DFT results

Calculations on Co2PtAl3 in Cmmm with DFT-PBEsol yield a lowest zone-center optical phonon frequency (negative if imaginary) of 138.3 cm-1. With DFT-PBEsol, we obtain for MgZn5S6 in P3m1 a lowest zone-center optical phonon frequency (negative if imaginary) of 36.30 cm-1, a direction-averaged optical dielectric constant of 5.704, a direction-averaged n(0) of 2.388 and a double refraction (n_e − n_o) of -0.016. Calculations on Ni2Se3 in R-3 with PET-OMat-S (machine-learned potential) yield a lowest zone-center optical phonon frequency (negative if imaginary) of 99.22 cm-1. Calculations on Mg2CdPbSeTe3 in Pm with MACE-MPA-0 (machine-learned potential) yield a lowest zone-center optical phonon frequency (negative if imaginary) of 15.23 cm-1. Calculations on Na5NpO6 in C2/m with DFT-r2SCAN yield a lowest zone-center optical phonon frequency (negative if imaginary) of 59.18 cm-1, a direction-averaged optical dielectric constant of 3.213 and a direction-averaged n(0) of 1.792. With MACE-MPA-0 (machine-learned potential), we obtain for LiCd2GaTe4 in I-4 a lowest zone-center optical phonon frequency (negative if imaginary) of 42.10 cm-1. Calculations on CsLiZnTe2 in I-4m2 with DFT-r2SCAN yield a lowest zone-center optical phonon frequency (negative if imaginary) of 53.48 cm-1. Calculations on W4Ru5Ag in C2/m with PET-MAD-S 1.6 (machine-learned potential) yield a lowest zone-center optical phonon frequency (negative if imaginary) of 61.67 cm-1.